Computed values

crystal; space group; functional; atomic volume [A^3/atom]
KSbS₂; C2/c; PBEsol; 29.0
PtAg2Au3; P4mm; LDA; 16.1
InGaSe₂; Cm; r²SCAN+D3(BJ); 25.6
Ge₂Sb₂S₅; P3̄m1; LDA; 20.9